Relaxed structures from a DFT study of these cases:
- a 2-atom Zn cluster on β-Si3N4(10-10) with 4.5 NH2 and 4.5 NH per nm²
- a single Zn adatom on β-Si3N4(10-10) with 4.5 NH2 and 4.5 NH per nm²
- a 3-atom Zn cluster on β-Si3N4(10-10) with 4.5 NH2 and 4.5 NH per nm²
- a 4-atom Zn cluster on β-Si3N4(10-10) with 4.5 NH2 and 4.5 NH per nm²
- a 5-atom Zn cluster on β-Si3N4(10-10) with 4.5 NH2 and 4.5 NH per nm²
- a 6-atom Zn cluster on β-Si3N4(10-10) with 4.5 NH2 and 4.5 NH per nm²

They can include metastable forms and reference structures, such as a clean host or a free molecule. Learned potentials proposed many of the starting structures, and made any amorphous part.

A slab (H30N54Si36Zn4), relaxed in r2SCAN+rVV10 with the first 48 atoms held:
124
Lattice="11.5584 0 0 -1.5723 11.451 0 0 0 27.6" pbc="T T F"
H 10.956 0.417 2
H 8.768 2.326 2
H 6.58 4.234 2
H 4.391 6.142 2
H 2.203 8.051 2
H 0.014 9.96 2
H 4.838 0.961 3.159
H 2.649 2.87 3.159
H 0.461 4.778 3.159
H 9.831 6.686 3.159
H 7.642 8.595 3.159
H 5.454 10.504 3.159
Si 10.872 0.317 3.477
Si 8.683 2.225 3.477
Si 6.495 4.134 3.477
Si 4.306 6.042 3.477
Si 2.118 7.951 3.477
Si -0.071 9.859 3.477
N 5.232 0.477 3.956
N 9.247 0.663 3.975
N 3.044 2.386 3.956
N 7.058 2.571 3.975
N 0.855 4.294 3.956
N 4.87 4.48 3.975
N 10.225 6.203 3.956
N 2.681 6.388 3.975
N 8.037 8.111 3.956
N 0.493 8.297 3.975
N 5.848 10.02 3.956
N 9.863 10.205 3.975
N 0.355 1.511 4.179
N 9.725 3.42 4.179
N 7.536 5.328 4.179
N 5.348 7.237 4.179
N 3.159 9.145 4.179
N 0.971 11.054 4.179
Si 1.998 1.186 4.629
Si -0.19 3.095 4.629
Si 9.18 5.004 4.629
Si 6.991 6.912 4.629
Si 4.803 8.82 4.629
Si 2.614 10.729 4.629
Si 6.138 1.516 4.997
Si 3.95 3.425 4.997
Si 1.761 5.333 4.997
Si -0.427 7.242 4.997
Si 8.943 9.15 4.997
Si 6.754 11.059 4.997
N 7.253 0.604 5.946
N 5.067 2.512 5.944
N 2.875 4.416 5.947
N 0.684 6.323 5.945
N 10.053 8.232 5.945
N 7.868 10.145 5.945
N 2.121 1.263 6.358
N -0.07 3.168 6.358
N 9.304 5.081 6.358
N 7.115 6.99 6.358
N 4.928 8.9 6.359
N 2.737 10.805 6.358
Si 3.229 0.334 7.308
Si 1.048 2.246 7.311
Si 10.421 4.158 7.308
Si 8.232 6.068 7.308
Si 6.038 7.971 7.308
Si 3.844 9.876 7.308
Si 7.366 0.718 7.673
Si 5.175 2.626 7.671
Si 2.987 4.536 7.676
Si 0.8 6.445 7.674
Si 10.172 8.355 7.672
Si 7.986 10.262 7.672
N 0.244 8.02 8.144
N 8.997 0.383 8.158
N 6.807 2.289 8.164
N 4.621 4.197 8.158
N 2.432 6.11 8.153
N 9.615 9.929 8.151
N 4.154 1.394 8.3
N 1.951 3.319 8.299
N -0.245 5.234 8.309
N 9.125 7.146 8.309
N 6.943 9.046 8.31
N 4.761 10.943 8.314
N 0.153 1.203 8.366
N 9.52 3.11 8.359
N 7.333 5.021 8.36
N 5.143 6.929 8.362
N 2.956 8.836 8.369
N 0.768 10.745 8.368
Si 10.088 1.542 8.847
Si 7.898 3.454 8.841
Si 5.705 5.36 8.843
Si 3.516 7.265 8.856
Si 1.328 9.17 8.857
Si -0.857 11.081 8.856
H 5.224 10.417 9.049
H 4.574 0.895 9.076
H 9.484 6.706 9.147
H 7.357 8.564 9.099
H 2.228 2.94 9.198
H 0.104 4.802 9.155
N 10.049 1.317 10.56
N 7.842 3.234 10.563
N 5.665 5.12 10.559
N 3.481 6.998 10.559
N 1.273 8.889 10.555
N -0.901 10.818 10.558
H 6.964 3.592 10.936
H 4.746 5.352 10.931
H 0.365 9.115 10.95
H 9.163 1.585 10.975
H 2.573 7.213 10.962
H 9.748 11.003 10.968
H 10.803 1.758 11.073
H 8.6 3.684 11.065
H 6.344 5.681 11.065
H 4.184 7.507 11.085
H 1.984 9.371 11.098
H -0.196 11.318 11.089
Zn 6.281 0.768 11.246
Zn 4.085 2.308 11.346
Zn 6.588 10.345 11.387
Zn 4.182 9.964 12.602

A slab (H30N54Si36Zn4), relaxed in r2SCAN+rVV10 with the first 48 atoms held:
124
Lattice="11.5584 0 0 -1.5723 11.451 0 0 0 27.6" pbc="T T F"
H 10.956 0.417 2
H 8.768 2.326 2
H 6.58 4.234 2
H 4.391 6.142 2
H 2.203 8.051 2
H 0.014 9.96 2
H 4.838 0.961 3.159
H 2.649 2.87 3.159
H 0.461 4.778 3.159
H 9.831 6.686 3.159
H 7.642 8.595 3.159
H 5.454 10.504 3.159
Si 10.872 0.317 3.477
Si 8.683 2.225 3.477
Si 6.495 4.134 3.477
Si 4.306 6.042 3.477
Si 2.118 7.951 3.477
Si -0.071 9.859 3.477
N 5.232 0.477 3.956
N 9.247 0.663 3.975
N 3.044 2.386 3.956
N 7.058 2.571 3.975
N 0.855 4.294 3.956
N 4.87 4.48 3.975
N 10.225 6.203 3.956
N 2.681 6.388 3.975
N 8.037 8.111 3.956
N 0.493 8.297 3.975
N 5.848 10.02 3.956
N 9.863 10.205 3.975
N 0.355 1.511 4.179
N 9.725 3.42 4.179
N 7.536 5.328 4.179
N 5.348 7.237 4.179
N 3.159 9.145 4.179
N 0.971 11.054 4.179
Si 1.998 1.186 4.629
Si -0.19 3.095 4.629
Si 9.18 5.004 4.629
Si 6.991 6.912 4.629
Si 4.803 8.82 4.629
Si 2.614 10.729 4.629
Si 6.138 1.516 4.997
Si 3.95 3.425 4.997
Si 1.761 5.333 4.997
Si -0.427 7.242 4.997
Si 8.943 9.15 4.997
Si 6.754 11.059 4.997
N 7.25 0.598 5.948
N 5.061 2.507 5.947
N 2.873 4.416 5.946
N 0.686 6.328 5.946
N 10.057 8.236 5.945
N 7.869 10.144 5.944
N 2.124 1.266 6.359
N -0.065 3.175 6.358
N 9.305 5.082 6.357
N 7.113 6.988 6.355
N 4.925 8.898 6.357
N 2.738 10.806 6.358
Si 3.242 0.344 7.308
Si 1.052 2.254 7.308
Si 10.417 4.158 7.308
Si 8.225 6.063 7.306
Si 6.038 7.971 7.307
Si 3.854 9.882 7.31
Si 7.365 0.721 7.677
Si 5.18 2.633 7.676
Si 2.993 4.54 7.674
Si 0.803 6.446 7.673
Si 10.17 8.351 7.672
Si 7.98 10.261 7.67
N 9 0.383 8.157
N 6.812 2.295 8.158
N 4.624 4.207 8.155
N 2.434 6.113 8.153
N 0.244 8.02 8.162
N 9.616 9.927 8.153
N 4.134 1.421 8.308
N 1.948 3.329 8.309
N -0.235 5.229 8.307
N 9.136 7.133 8.3
N 6.951 9.041 8.288
N 4.751 10.96 8.301
N 0.154 1.211 8.366
N 9.525 3.116 8.367
N 7.336 5.024 8.366
N 5.147 6.935 8.37
N 2.959 8.841 8.372
N 0.772 10.749 8.364
Si 10.082 1.544 8.843
Si 1.335 9.179 8.846
Si -0.855 11.09 8.828
Si 7.896 3.453 8.854
Si 5.71 5.362 8.856
Si 3.52 7.267 8.853
H 2.311 2.885 9.143
H 0.167 4.756 9.108
H 9.517 6.663 9.114
H 4.487 0.985 9.15
H 7.276 8.623 9.153
H 5.035 10.574 9.195
N 10.034 1.297 10.562
N 7.864 3.199 10.561
N 5.676 5.109 10.563
N 3.471 7.006 10.557
N 1.282 8.957 10.565
N -0.927 10.869 10.555
H 9.111 1.526 10.928
H 9.758 11.267 10.903
H 6.955 3.419 10.958
H 4.771 5.346 10.959
H 2.557 7.162 10.965
H 0.414 9.286 10.973
H 10.702 1.867 11.073
H 8.564 3.726 11.072
H 6.387 5.623 11.071
H 4.158 7.532 11.087
H 2.058 9.359 11.077
H -0.17 11.318 11.06
Zn -0.626 6.665 11.414
Zn 9.149 8.646 11.492
Zn 6.771 9.85 11.54
Zn 8.533 10.36 13.421

A slab (H30N54Si36Zn4), relaxed in r2SCAN+rVV10 with the first 48 atoms held:
124
Lattice="11.5584 0 0 -1.5723 11.451 0 0 0 27.6" pbc="T T F"
H 10.956 0.417 2
H 8.768 2.326 2
H 6.58 4.234 2
H 4.391 6.142 2
H 2.203 8.051 2
H 0.014 9.96 2
H 4.838 0.961 3.159
H 2.649 2.87 3.159
H 0.461 4.778 3.159
H 9.831 6.686 3.159
H 7.642 8.595 3.159
H 5.454 10.504 3.159
Si 10.872 0.317 3.477
Si 8.683 2.225 3.477
Si 6.495 4.134 3.477
Si 4.306 6.042 3.477
Si 2.118 7.951 3.477
Si -0.071 9.859 3.477
N 5.232 0.477 3.956
N 9.247 0.663 3.975
N 3.044 2.386 3.956
N 7.058 2.571 3.975
N 0.855 4.294 3.956
N 4.87 4.48 3.975
N 10.225 6.203 3.956
N 2.681 6.388 3.975
N 8.037 8.111 3.956
N 0.493 8.297 3.975
N 5.848 10.02 3.956
N 9.863 10.205 3.975
N 0.355 1.511 4.179
N 9.725 3.42 4.179
N 7.536 5.328 4.179
N 5.348 7.237 4.179
N 3.159 9.145 4.179
N 0.971 11.054 4.179
Si 1.998 1.186 4.629
Si -0.19 3.095 4.629
Si 9.18 5.004 4.629
Si 6.991 6.912 4.629
Si 4.803 8.82 4.629
Si 2.614 10.729 4.629
Si 6.138 1.516 4.997
Si 3.95 3.425 4.997
Si 1.761 5.333 4.997
Si -0.427 7.242 4.997
Si 8.943 9.15 4.997
Si 6.754 11.059 4.997
N 7.25 0.599 5.947
N 5.062 2.508 5.945
N 2.875 4.418 5.947
N 0.691 6.333 5.944
N 10.055 8.232 5.949
N 7.866 10.141 5.947
N 2.121 1.265 6.354
N -0.07 3.172 6.357
N 9.307 5.088 6.359
N 7.116 6.99 6.359
N 4.931 8.902 6.357
N 2.741 10.811 6.355
Si 3.24 0.345 7.304
Si 1.048 2.247 7.304
Si 10.418 4.16 7.309
Si 8.235 6.07 7.312
Si 6.048 7.982 7.308
Si 3.86 9.893 7.306
Si 7.372 0.726 7.674
Si 5.184 2.632 7.67
Si 2.995 4.536 7.672
Si 0.803 6.448 7.672
Si 10.173 8.359 7.676
Si 7.988 10.27 7.675
N 6.815 2.301 8.147
N 4.63 4.21 8.148
N 9.006 0.394 8.151
N 2.437 6.111 8.161
N 0.25 8.022 8.154
N 9.621 9.934 8.151
N 4.142 1.421 8.287
N 1.947 3.329 8.292
N -0.218 5.22 8.311
N 9.142 7.139 8.3
N 6.947 9.054 8.305
N 4.76 10.963 8.302
N 0.157 1.212 8.367
N 9.525 3.121 8.371
N 7.342 5.028 8.376
N 5.148 6.938 8.367
N 2.96 8.849 8.36
N 0.773 10.757 8.363
Si 7.898 3.45 8.85
Si 5.714 5.367 8.84
Si 3.521 7.281 8.828
Si 1.331 9.187 8.836
Si 10.089 1.549 8.856
Si -0.855 11.092 8.851
H 0.274 4.676 9.013
H 4.416 1.042 9.184
H 2.236 2.942 9.182
H 9.427 6.753 9.193
H 7.286 8.628 9.157
H 5.095 10.539 9.156
N 10.061 1.294 10.561
N 7.839 3.18 10.55
N 5.641 5.16 10.562
N 3.45 7.079 10.563
N 1.293 8.946 10.555
N -0.888 10.832 10.557
H 2.574 7.491 10.898
H 0.369 9.158 10.925
H 9.163 1.54 10.966
H 6.918 3.209 10.971
H 4.829 5.612 10.971
H 9.76 11.044 10.954
H 10.785 1.791 11.068
H 8.482 3.723 11.113
H 6.469 5.436 11.074
H 4.202 7.557 11.05
H 1.95 9.541 11.051
H -0.193 11.364 11.07
Zn 4.038 2.956 11.431
Zn -0.255 5.952 11.395
Zn 2.203 4.854 11.537
Zn 3.858 4.498 13.532

A slab (H30N54Si36Zn4), relaxed in r2SCAN+rVV10 with the first 48 atoms held:
124
Lattice="11.5584 0 0 -1.5723 11.451 0 0 0 27.6" pbc="T T F"
H 10.956 0.417 2
H 8.768 2.326 2
H 6.58 4.234 2
H 4.391 6.142 2
H 2.203 8.051 2
H 0.014 9.96 2
H 4.838 0.961 3.159
H 2.649 2.87 3.159
H 0.461 4.778 3.159
H 9.831 6.686 3.159
H 7.642 8.595 3.159
H 5.454 10.504 3.159
Si 10.872 0.317 3.477
Si 8.683 2.225 3.477
Si 6.495 4.134 3.477
Si 4.306 6.042 3.477
Si 2.118 7.951 3.477
Si -0.071 9.859 3.477
N 5.232 0.477 3.956
N 9.247 0.663 3.975
N 3.044 2.386 3.956
N 7.058 2.571 3.975
N 0.855 4.294 3.956
N 4.87 4.48 3.975
N 10.225 6.203 3.956
N 2.681 6.388 3.975
N 8.037 8.111 3.956
N 0.493 8.297 3.975
N 5.848 10.02 3.956
N 9.863 10.205 3.975
N 0.355 1.511 4.179
N 9.725 3.42 4.179
N 7.536 5.328 4.179
N 5.348 7.237 4.179
N 3.159 9.145 4.179
N 0.971 11.054 4.179
Si 1.998 1.186 4.629
Si -0.19 3.095 4.629
Si 9.18 5.004 4.629
Si 6.991 6.912 4.629
Si 4.803 8.82 4.629
Si 2.614 10.729 4.629
Si 6.138 1.516 4.997
Si 3.95 3.425 4.997
Si 1.761 5.333 4.997
Si -0.427 7.242 4.997
Si 8.943 9.15 4.997
Si 6.754 11.059 4.997
N 7.251 0.598 5.944
N 5.065 2.509 5.943
N 0.691 6.326 5.949
N 10.055 8.232 5.942
N 7.865 10.143 5.942
N 2.88 4.421 5.951
N 2.111 1.264 6.353
N -0.07 3.175 6.358
N 9.306 5.087 6.36
N 7.119 6.994 6.36
N 4.931 8.91 6.356
N 2.735 10.815 6.352
Si 3.236 0.348 7.304
Si 1.052 2.255 7.311
Si 10.429 4.17 7.312
Si 8.248 6.086 7.31
Si 6.061 8.004 7.305
Si 3.862 9.907 7.304
Si 7.384 0.731 7.667
Si 5.186 2.629 7.665
Si 2.996 4.546 7.678
Si 0.812 6.462 7.678
Si 10.184 8.375 7.667
Si 7.998 10.286 7.668
N 9.021 0.415 8.14
N 6.824 2.308 8.135
N 0.26 8.041 8.139
N 9.632 9.953 8.126
N 4.641 4.211 8.161
N 2.451 6.124 8.176
N 4.139 1.432 8.265
N 1.949 3.343 8.288
N -0.232 5.252 8.303
N 9.145 7.161 8.305
N 6.965 9.068 8.298
N 4.774 10.975 8.281
N 0.169 1.228 8.391
N 9.536 3.144 8.391
N 7.355 5.042 8.386
N 5.16 6.957 8.365
N 2.969 8.872 8.367
N 0.78 10.771 8.382
Si 7.899 3.454 8.838
Si 5.723 5.39 8.807
Si 3.527 7.306 8.836
Si 10.099 1.563 8.865
Si 1.336 9.196 8.856
Si -0.851 11.096 8.861
H 9.496 6.728 9.149
H 2.148 3.016 9.228
H 0.073 4.843 9.176
H 7.283 8.657 9.164
H 4.919 10.687 9.238
H 4.195 1.219 9.255
N 7.768 3.183 10.527
N 10.067 1.287 10.566
N 5.595 5.229 10.576
N 3.54 7.124 10.567
N 1.28 8.901 10.554
N -0.921 10.775 10.551
H 6.973 2.716 10.941
H 4.937 5.954 10.905
H 2.599 7.176 10.947
H 0.35 9.091 10.919
H 9.722 10.962 10.944
H 9.189 1.519 11.008
H 6.489 5.3 11.048
H 4.053 7.883 11.01
H 10.831 1.698 11.09
H 1.928 9.467 11.095
H -0.228 11.265 11.112
H 8.353 3.635 11.212
Zn 4.574 3.551 11.299
Zn 4.441 0.976 11.842
Zn 2.358 2.35 11.887
Zn 4.058 2.598 13.723

A slab (H30N54Si36Zn4), relaxed in r2SCAN+rVV10 with the first 48 atoms held:
124
Lattice="11.5584 0 0 -1.5723 11.451 0 0 0 27.6" pbc="T T F"
H 10.956 0.417 2
H 8.768 2.326 2
H 6.58 4.234 2
H 4.391 6.142 2
H 2.203 8.051 2
H 0.014 9.96 2
H 4.838 0.961 3.159
H 2.649 2.87 3.159
H 0.461 4.778 3.159
H 9.831 6.686 3.159
H 7.642 8.595 3.159
H 5.454 10.504 3.159
Si 10.872 0.317 3.477
Si 8.683 2.225 3.477
Si 6.495 4.134 3.477
Si 4.306 6.042 3.477
Si 2.118 7.951 3.477
Si -0.071 9.859 3.477
N 5.232 0.477 3.956
N 9.247 0.663 3.975
N 3.044 2.386 3.956
N 7.058 2.571 3.975
N 0.855 4.294 3.956
N 4.87 4.48 3.975
N 10.225 6.203 3.956
N 2.681 6.388 3.975
N 8.037 8.111 3.956
N 0.493 8.297 3.975
N 5.848 10.02 3.956
N 9.863 10.205 3.975
N 0.355 1.511 4.179
N 9.725 3.42 4.179
N 7.536 5.328 4.179
N 5.348 7.237 4.179
N 3.159 9.145 4.179
N 0.971 11.054 4.179
Si 1.998 1.186 4.629
Si -0.19 3.095 4.629
Si 9.18 5.004 4.629
Si 6.991 6.912 4.629
Si 4.803 8.82 4.629
Si 2.614 10.729 4.629
Si 6.138 1.516 4.997
Si 3.95 3.425 4.997
Si 1.761 5.333 4.997
Si -0.427 7.242 4.997
Si 8.943 9.15 4.997
Si 6.754 11.059 4.997
N 7.251 0.598 5.943
N 5.069 2.517 5.94
N 2.876 4.412 5.95
N 10.055 8.23 5.945
N 7.862 10.14 5.942
N 0.686 6.322 5.951
N 2.124 1.286 6.364
N -0.083 3.167 6.358
N 9.296 5.079 6.356
N 7.115 6.994 6.357
N 4.929 8.907 6.356
N 2.739 10.821 6.364
Si 3.222 0.348 7.307
Si 1.04 2.257 7.319
Si 10.415 4.161 7.314
Si 8.234 6.073 7.313
Si 6.048 7.983 7.313
Si 3.857 9.881 7.307
Si 7.397 0.743 7.661
Si 5.202 2.667 7.658
Si 3.003 4.557 7.675
Si 0.813 6.46 7.679
Si 10.181 8.368 7.671
Si 7.992 10.279 7.666
N 9.019 0.41 8.139
N 6.829 2.316 8.123
N 4.641 4.223 8.147
N 9.626 9.949 8.12
N 2.448 6.126 8.162
N 0.258 8.036 8.155
N 4.225 1.37 8.338
N 1.999 3.306 8.283
N -0.225 5.238 8.286
N 9.131 7.161 8.293
N 6.934 9.079 8.294
N 4.743 10.997 8.298
N 0.167 1.232 8.406
N 9.537 3.14 8.408
N 7.353 5.041 8.393
N 5.156 6.948 8.375
N 2.967 8.861 8.378
N 0.773 10.772 8.383
H 4.959 0.687 8.63
Si 10.092 1.558 8.883
Si 7.9 3.461 8.869
Si 5.723 5.38 8.869
Si 3.53 7.286 8.87
Si 1.336 9.192 8.873
Si -0.864 11.089 8.867
H 9.354 6.82 9.217
H 7.196 8.712 9.199
H 5.021 10.618 9.195
H 1.831 3.288 9.281
H -0.16 5.016 9.268
Zn 3.646 1.649 10.381
N -0.949 10.739 10.545
N 10.049 1.266 10.575
N 7.825 3.143 10.555
N 5.675 5.14 10.568
N 3.49 7.033 10.572
N 1.297 8.922 10.571
H 9.685 10.895 10.931
H 9.161 1.492 11.008
H 6.901 3.218 10.968
H 4.794 5.421 10.986
H 2.587 7.277 10.969
H 0.373 9.099 10.954
H 10.809 1.645 11.124
H 8.491 3.625 11.144
H 6.442 5.527 11.102
H 4.201 7.538 11.09
H 1.954 9.488 11.101
H -0.274 11.234 11.126
Zn 5.138 0.703 12.246
Zn 4.227 3.015 12.504
Zn 2.756 1.056 12.854

A slab (H30N54Si36Zn4), relaxed in r2SCAN+rVV10 with the first 48 atoms held:
124
Lattice="11.5584 0 0 -1.5723 11.451 0 0 0 27.6" pbc="T T F"
H 10.956 0.417 2
H 8.768 2.326 2
H 6.58 4.234 2
H 4.391 6.142 2
H 2.203 8.051 2
H 0.014 9.96 2
H 4.838 0.961 3.159
H 2.649 2.87 3.159
H 0.461 4.778 3.159
H 9.831 6.686 3.159
H 7.642 8.595 3.159
H 5.454 10.504 3.159
Si 10.872 0.317 3.477
Si 8.683 2.225 3.477
Si 6.495 4.134 3.477
Si 4.306 6.042 3.477
Si 2.118 7.951 3.477
Si -0.071 9.859 3.477
N 5.232 0.477 3.956
N 9.247 0.663 3.975
N 3.044 2.386 3.956
N 7.058 2.571 3.975
N 0.855 4.294 3.956
N 4.87 4.48 3.975
N 10.225 6.203 3.956
N 2.681 6.388 3.975
N 8.037 8.111 3.956
N 0.493 8.297 3.975
N 5.848 10.02 3.956
N 9.863 10.205 3.975
N 0.355 1.511 4.179
N 9.725 3.42 4.179
N 7.536 5.328 4.179
N 5.348 7.237 4.179
N 3.159 9.145 4.179
N 0.971 11.054 4.179
Si 1.998 1.186 4.629
Si -0.19 3.095 4.629
Si 9.18 5.004 4.629
Si 6.991 6.912 4.629
Si 4.803 8.82 4.629
Si 2.614 10.729 4.629
Si 6.138 1.516 4.997
Si 3.95 3.425 4.997
Si 1.761 5.333 4.997
Si -0.427 7.242 4.997
Si 8.943 9.15 4.997
Si 6.754 11.059 4.997
N 5.065 2.51 5.949
N 2.875 4.417 5.943
N 0.683 6.319 5.942
N 10.06 8.235 5.95
N 7.255 0.602 5.95
N 7.876 10.145 5.952
N 2.122 1.276 6.36
N -0.065 3.19 6.358
N 9.296 5.094 6.355
N 7.095 6.991 6.352
N 4.917 8.905 6.355
N 2.741 10.816 6.355
Si 3.259 0.367 7.304
Si 1.072 2.292 7.307
Si 10.429 4.189 7.308
Si 8.227 6.085 7.305
Si 6.037 7.985 7.308
Si 3.863 9.901 7.313
Si 7.376 0.738 7.677
Si 5.196 2.657 7.677
Si 3.014 4.566 7.668
Si 0.82 6.458 7.663
Si 10.187 8.362 7.675
Si 7.997 10.269 7.678
N 9.024 0.405 8.149
N 4.647 4.236 8.144
N 2.458 6.144 8.123
N 0.269 8.035 8.137
N 6.833 2.32 8.158
N 9.646 9.948 8.178
N 4.151 1.442 8.303
N 1.984 3.348 8.295
N -0.213 5.25 8.276
N 9.137 7.164 8.271
N 6.951 9.065 8.277
N 4.76 10.985 8.293
N 0.17 1.255 8.386
N 9.536 3.155 8.384
N 7.343 5.062 8.385
N 5.152 6.972 8.398
N 2.971 8.878 8.397
N 0.79 10.775 8.369
Si 10.088 1.582 8.817
Si 1.333 9.196 8.835
Si -0.836 11.139 8.818
Si 7.9 3.493 8.861
Si 5.713 5.394 8.879
Si 3.518 7.291 8.864
H 4.459 1.032 9.175
H 2.296 2.945 9.167
H 4.931 10.674 9.245
H -0.208 5.083 9.273
H 9.003 7.086 9.273
H 7.011 8.81 9.258
N 3.416 6.974 10.549
N 1.096 9.032 10.547
N 9.974 1.328 10.565
N 7.88 3.241 10.575
N 5.679 5.11 10.576
N -0.942 11.059 10.581
H 9.057 1.697 10.858
H 0.696 8.155 10.862
H -0.323 10.297 10.892
H 0.988 0.461 11.002
H 6.958 3.449 10.956
H 4.761 5.309 10.959
H 2.508 6.804 10.954
H 10.659 1.881 11.075
H 8.533 3.853 11.06
H 6.337 5.708 11.076
H 3.99 7.538 11.169
H 1.867 9.286 11.152
Zn 8.574 10.694 11.204
Zn 8.035 8.161 11.542
Zn 10.083 6.483 11.635
Zn 6.032 9.661 11.596

A slab (H30N54Si36Zn4), relaxed in r2SCAN+rVV10 with the first 48 atoms held:
124
Lattice="11.5584 0 0 -1.5723 11.451 0 0 0 27.6" pbc="T T F"
H 10.956 0.417 2
H 8.768 2.326 2
H 6.58 4.234 2
H 4.391 6.142 2
H 2.203 8.051 2
H 0.014 9.96 2
H 4.838 0.961 3.159
H 2.649 2.87 3.159
H 0.461 4.778 3.159
H 9.831 6.686 3.159
H 7.642 8.595 3.159
H 5.454 10.504 3.159
Si 10.872 0.317 3.477
Si 8.683 2.225 3.477
Si 6.495 4.134 3.477
Si 4.306 6.042 3.477
Si 2.118 7.951 3.477
Si -0.071 9.859 3.477
N 5.232 0.477 3.956
N 9.247 0.663 3.975
N 3.044 2.386 3.956
N 7.058 2.571 3.975
N 0.855 4.294 3.956
N 4.87 4.48 3.975
N 10.225 6.203 3.956
N 2.681 6.388 3.975
N 8.037 8.111 3.956
N 0.493 8.297 3.975
N 5.848 10.02 3.956
N 9.863 10.205 3.975
N 0.355 1.511 4.179
N 9.725 3.42 4.179
N 7.536 5.328 4.179
N 5.348 7.237 4.179
N 3.159 9.145 4.179
N 0.971 11.054 4.179
Si 1.998 1.186 4.629
Si -0.19 3.095 4.629
Si 9.18 5.004 4.629
Si 6.991 6.912 4.629
Si 4.803 8.82 4.629
Si 2.614 10.729 4.629
Si 6.138 1.516 4.997
Si 3.95 3.425 4.997
Si 1.761 5.333 4.997
Si -0.427 7.242 4.997
Si 8.943 9.15 4.997
Si 6.754 11.059 4.997
N 7.26 0.603 5.947
N 5.067 2.505 5.945
N 2.878 4.409 5.94
N 0.695 6.319 5.945
N 10.064 8.229 5.948
N 7.874 10.139 5.95
N 2.105 1.301 6.358
N -0.093 3.207 6.361
N 9.275 5.114 6.363
N 7.085 7.021 6.359
N 4.893 8.914 6.354
N 2.705 10.822 6.352
Si 3.228 0.374 7.31
Si 1.044 2.292 7.309
Si 10.419 4.212 7.311
Si 8.218 6.117 7.311
Si 6.024 8.016 7.313
Si 3.832 9.912 7.307
Si 7.375 0.73 7.674
Si 5.191 2.639 7.669
Si 3.005 4.554 7.66
Si 0.83 6.466 7.67
Si 10.201 8.372 7.675
Si 8.002 10.273 7.678
N 9.024 0.408 8.147
N 4.645 4.222 8.124
N 2.47 6.128 8.139
N 0.282 8.038 8.141
N 6.837 2.324 8.153
N 9.645 9.947 8.155
N 4.156 1.435 8.274
N 1.956 3.361 8.284
N -0.219 5.263 8.308
N 9.159 7.157 8.305
N 6.965 9.06 8.296
N 4.769 10.97 8.264
N 0.134 1.274 8.384
N 9.51 3.188 8.396
N 7.305 5.096 8.386
N 5.126 6.997 8.398
N 2.938 8.902 8.396
N 0.751 10.813 8.384
Si 10.057 1.608 8.825
Si 7.874 3.524 8.825
Si 5.66 5.416 8.832
Si 3.48 7.333 8.865
Si 1.297 9.244 8.874
Si -0.883 11.151 8.857
H -0.723 5.569 9.13
H 1.586 3.519 9.21
H 8.707 7.408 9.174
H 6.624 9.197 9.242
H 4.146 1.269 9.275
H 4.628 10.932 9.27
N 5.509 5.143 10.539
N 9.849 1.463 10.572
N 7.786 3.354 10.582
N 3.203 7.219 10.559
N 1.017 9.149 10.57
N -1.126 11.077 10.571
H 4.71 4.608 10.848
H 10.36 0.62 10.87
H 6.931 3.833 10.893
H 1.349 8.265 10.943
H -0.837 10.171 10.934
H 8.555 3.84 11.036
H 3.269 6.312 10.992
H 0.997 0.316 11.075
H 10.277 2.237 11.074
H 3.657 7.914 11.145
H 1.489 9.881 11.098
H 5.676 5.915 11.171
Zn 7.781 1.282 11.264
Zn 5.312 0.397 11.699
Zn 5.585 10.183 11.712
Zn 6.894 0.308 13.61
